* Ru (0001), bare, reaction HfCp(NMe2)3 → C11H22HfN3* + H* (by C-H scission; HfCp(NMe2)3 = (cyclopentadienyl)tris(dimethylamido)hafnium) at a full inhibitor layer of isopropanol (bound by iPrOH → C3H7O* + ½ H2; 3.8 per nm²), less one molecule per cell,, surface cell area 1.57 nm², p = 10 Pa: transition-state theory on optB88-vdW//r2SCAN+rVV10 (remark: not checked against measurements; an unconfirmed saddle; the inhibitors move aside, over an unknown barrier; with estimated vibrations) Arrhenius activation energy of the reaction from the adsorbed state (250 °C) 0.53 eV, log10 of the rate constant of the reaction from the adsorbed state in s⁻¹ (250 °C) 8.0, log10 of the reverse rate constant in s⁻¹ (250 °C) 6.3, log10 of the reaction probability per collision (250 °C) -3.3
* Cu (111), bare, reaction pyridine → C5H4N* + H* (by C-H scission), surface cell area 0.88 nm², p = 10 Pa: transition-state theory on optB88-vdW//r2SCAN+rVV10 (remark: r2SCAN+rVV10 missed its lab check on sticking probabilities) Arrhenius activation energy of the reaction from the adsorbed state (250 °C) 1.10 eV, log10 of the rate constant of the reaction from the adsorbed state in s⁻¹ (250 °C) 2.0, log10 of the reverse rate constant in s⁻¹ (250 °C) 6.1, log10 of the reaction probability per collision (250 °C) -7.4
* amorphous Si3N4 with 4.3 NH2 and 4.3 NH per nm², carrying the product of Ru(tmm)(CO)3 → Ru(tmm)(CO)2* + CO, reaction Ru(tmm)(CO)2* + H2 → Ru(tmm)(CO)2(H2) (which leaves the surface), surface cell area 1.16 nm², p = 10 Pa: transition-state theory on rev-vdW-DF2//r2SCAN+rVV10 (remark: not checked against measurements; a higher saddle may lie on the way; its edge-sharing tetrahedra may be unusually reactive; one patch of a glass that a learned potential made; the slab has a lower form) Arrhenius activation energy of the reaction from the adsorbed state (250 °C) 0.93 eV, log10 of the rate constant of the reaction from the adsorbed state in s⁻¹ (250 °C) 3.8, log10 of the reverse rate constant in s⁻¹ (250 °C) 7.2, log10 of the reaction probability per collision (250 °C) -9.3
* a-SiO2 slab with 4.1 surface OH per nm², reaction O-H* + Al(iBu)3 → O-Al(iBu)2* + isobutane (Al(iBu)3 = triisobutylaluminium), surface cell area 1.45 nm², p = 10 Pa: transition-state theory on rev-vdW-DF2//r2SCAN+rVV10 (remark: this method missed its lab check on sticking probabilities; one patch of a glass that a learned potential made; the adsorbed and transition states count from slightly different forms of the surface; the reference surface relaxed to a lower form; the slab has a lower form) Arrhenius activation energy of the reaction from the adsorbed state (250 °C) 0.27 eV, log10 of the rate constant of the reaction from the adsorbed state in s⁻¹ (250 °C) 9.1
* a-Al2O3 slab with 7.2 surface OH per nm², reaction O-[C6H15Si]* + MoO2Cl2 → O-MoOCl2(O[C6H15Si])* at a full inhibitor layer of butyl(dimethylamino)dimethylsilane (bound by SiMe2(nBu)(NMe2) + H* → SiC6H15* + C2H7N; 2.7 per nm²), surface cell area 1.11 nm², p = 10 Pa: transition-state theory on optB88-vdW//r2SCAN+rVV10 (remark: not checked against measurements; a higher saddle may lie on the way; an unconfirmed saddle; one patch of a glass that a learned potential made; the slab has a lower form; with estimated vibrations) Arrhenius activation energy of the reaction from the adsorbed state (400 °C) 1.28 eV, log10 of the rate constant of the reaction from the adsorbed state in s⁻¹ (400 °C) 1.8, log10 of the reverse rate constant in s⁻¹ (400 °C) 2.0, log10 of the forward rate per site in s⁻¹, ignoring the reverse reaction (400 °C) -7.3
* bare (100) face of TiN, reaction MoO2Cl2 → MoO2Cl* + Cl* at a full inhibitor layer of benzotriazole (bound by benzotriazole → C6H4N3* + ½ H2; 5.0 per nm²), surface cell area 1.78 nm², p = 10 Pa: transition-state theory on rev-vdW-DF2//r2SCAN+rVV10 (remark: not checked against measurements; its electronic state is in doubt; with estimated vibrations) Arrhenius activation energy of the reaction from the adsorbed state (400 °C) 2.98 eV, log10 of the rate constant of the reaction from the adsorbed state in s⁻¹ (400 °C) -11.8, log10 of the reverse rate constant in s⁻¹ (400 °C) -0.5, log10 of the forward rate per site in s⁻¹, ignoring the reverse reaction (400 °C) -22.1
* bare Si0.5Ge0.5(100), with buckled dimers (p(2×2)), reaction SiH3Me → SiH2Me* + H* (SiH3Me = methylsilane), 1.22 nm² cell, gas at 10 Pa: transition-state theory on HSE06-D3(BJ)//r2SCAN+rVV10 (remark: r2SCAN+rVV10 missed its lab check on sticking probabilities; a lower path may exist; one random arrangement of the alloy) Arrhenius activation energy of the reaction from the adsorbed state (250 °C) 0.47 eV, log10 of the rate constant of the reaction from the adsorbed state in s⁻¹ (250 °C) 8.2, log10 of the reverse rate constant in s⁻¹ (250 °C) -4.2, log10 of the forward rate per site in s⁻¹, ignoring the reverse reaction (250 °C) 3.3
* Cu2O(100) with 5.6 bridging OH per nm² (a model of copper's native oxide), carrying the product of O-H* + Ru(PhEt)(Et-chd) → O-Ru(PhEt)(Et-chd·H)*, reaction Ru(PhEt)(Et-chd·H)* + H2 → Ru(Et-chd·H)(H2)* + PhEt, surface cell area 1.43 nm², p = 10 Pa: transition-state theory on HSE06-D3(BJ)//r2SCAN+rVV10 (remark: not checked against measurements; a lower path may exist; from a constrained structure, not a true saddle; with estimated vibrations) Arrhenius activation energy of the reaction from the adsorbed state (250 °C) 0.97 eV, log10 of the rate constant of the reaction from the adsorbed state in s⁻¹ (250 °C) 2.0, log10 of the reaction probability per collision (250 °C) -10.0
* a-HfO2 slab with 6.7 surface OH per nm², reaction [C2F3O2]* + HfCp(NMe2)3 → NMe2* + [C2F3O2]Hf(C5H5)(NMe2)2* (HfCp(NMe2)3 = (cyclopentadienyl)tris(dimethylamido)hafnium) at a full inhibitor layer of CF3COOH (bound by CF3COOH + OH* → C2O2F3* + H2O; 4.2 per nm²), surface cell area 1.19 nm², p = 10 Pa: transition-state theory on ωB97M-V//r2SCAN+rVV10 (remark: not checked against measurements; an unconfirmed saddle; one patch of a glass that a learned potential made; with estimated vibrations) Arrhenius activation energy of the reaction from the adsorbed state (250 °C) 1.04 eV, log10 of the rate constant of the reaction from the adsorbed state in s⁻¹ (250 °C) 0.6, log10 of the reverse rate constant in s⁻¹ (250 °C) 6.8, log10 of the forward rate per site in s⁻¹, ignoring the reverse reaction (250 °C) -8.0
* W (110), bare, reaction Hf(NMe2)4 → C8H23HfN4* + H* (by C-H scission; Hf(NMe2)4 = tetrakis(dimethylamido)hafnium) at a full inhibitor layer of ethanol (bound by EtOH → C2H5O* + ½ H2; 6.7 per nm²), less one molecule per cell,, surface cell area 1.48 nm², p = 10 Pa: transition-state theory on optB88-vdW//r2SCAN+rVV10 (remark: not checked against measurements; its electronic state is in doubt; the reference layer relaxed to a lower form; with estimated vibrations) Arrhenius activation energy of the reaction from the adsorbed state (250 °C) 1.24 eV, log10 of the rate constant of the reaction from the adsorbed state in s⁻¹ (250 °C) -3.5
* Mo (110), bare, reaction Ru(EtCp)2 → C14H17Ru* + H* (by C-H scission; Ru(EtCp)2 = bis(ethylcyclopentadienyl)ruthenium) at a full inhibitor layer of pyridine (bound by pyridine → C5H4N* + ½ H2; 4.6 per nm²), less one molecule per cell,, surface cell area 1.54 nm², p = 10 Pa: transition-state theory on rev-vdW-DF2//r2SCAN+rVV10 (remark: not checked against measurements; the inhibitors move aside, over an unknown barrier; with estimated vibrations) Arrhenius activation energy of the reaction from the adsorbed state (250 °C) 0.79 eV, log10 of the rate constant of the reaction from the adsorbed state in s⁻¹ (250 °C) 5.3, log10 of the reverse rate constant in s⁻¹ (250 °C) 3.9, log10 of the reaction probability per collision (250 °C) -6.3